Computed values

compound; case; theory; remark; energy of the transition state relative to the gas-phase reactant [eV]; energy of the transition state less that on the clean surface, both relative to the gas [eV]
decomposition of surface-bound MoO₂Cl₂ to surface-bound MoOCl₂ and O on Mo(110) with 5.3 coadsorbed H atoms per nm²; surface cell area 1.12 nm²; rev-vdW-DF2; this method missed its lab check on clean surfaces' barriers; -4.60; 0.10